Calculated properties

intact In–O bond close to the Al2O3/In0.5Ga0.5As(001) interface with cation termination, 0.5 Å into the amorphous Al2O3 from interface 1, the upper cation-terminated (001) face of In0.5Ga0.5As against Al2O3, total charge 0, reaction: In-O + H2O → In-OH + H-O by r2SCAN+rVV10 (remark: one path at one site in one model; not checked against measurements) -> barrier for the forward reaction 0.47 eV
O_3≡Si• dangling-bond centre near the interface of nitrided SiO2 on Si0.75Ge0.25(110) strained to Si, 6.1 Å into the amorphous SiO2 from interface 1, total charge 0, reaction: Si• + HF → Si-F + H by HSE06 (remark: one path at one site in one model; the released atom ends up bonded, not free; the reactants have a lower arrangement; not checked against measurements) -> barrier for the forward reaction 0.93 eV, total-energy change from initial to final state -1.68 eV
Ge3≡Ge• dangling bond near the GeO2/Ge(001) interface, 1.5 Å into the Ge from interface 2, total charge 0, reaction: Ge-H + H′2 → Ge-H′ + HH′ by r2SCAN (remark: one path at one site in one model; not checked against measurements) -> barrier for the forward reaction 1.85 eV, E_TS − E_FS 1.84 eV, total-energy change from initial to final state 0.01 eV
a Si dangling bond (backed by three C) near the interface of SiO2 on the polar faces of 4H-SiC, 0.8 Å into the 4H-SiC from interface 1, the Si face, (0001), of 4H-SiC against SiO2, total charge 0, reaction: Si-F + H2O → Si-OH + HF by RPBE (remark: one path at one site in one model; not checked against measurements) -> barrier for the forward reaction 2.55 eV, E_TS − E_FS 2.20 eV, total-energy change from initial to final state 0.35 eV
ordinary O atom close to the interface between HfO2 and the underlying Si(001), 0.0 Å into the Si from interface 1, the upper (001) face of Si against HfO2, total charge +1, reaction: H in a bond of the channel → H on the interface's O by HISS (remark: one path at one site in one model; an end point may not be fully relaxed; the path dips below its start; not checked against measurements) -> barrier for the forward reaction 1.87 eV
SiO2 on biaxially strained Si0.5Ge0.5(001) (in-plane lattice constant of Si), Si dangling bond (backed by two Si and one Ge, a model of the Pb1 centre) near the interface, 1.0 Å into the Si0.5Ge0.5 from interface 1, total charge 0, reaction: Si• + HCl → Si-Cl + H by r2SCAN (remark: one path at one site in one model; a route with other bond changes is lower; not checked against measurements) -> barrier for the forward reaction 1.61 eV, E_TS − E_FS 0.27 eV
near-interface Si-N bond in nitrided SiO2 on Si(110), 0.2 Å into the amorphous SiO2 from interface 1, total charge 0, reaction: Si-N + H2 → Si-H + H-N by r2SCAN+rVV10 (remark: one path at one site in one model; may include a change elsewhere in the stack; not checked against measurements) -> barrier for the forward reaction 1.03 eV, E_TS − E_FS 1.81 eV, total-energy change from initial to final state -0.78 eV
regular Si-O bond near the interface of crystalline monoclinic HfO2(001) on amorphous SiO2, 0.6 Å into the amorphous SiO2 from interface 1, total charge 0, reaction: Si-O + HF → Si-F + H-O by r2SCAN+rVV10 (remark: one path at one site in one model; the bonds that change differ from those named; an end point may not be fully relaxed; not checked against measurements) -> barrier for the forward reaction 1.60 eV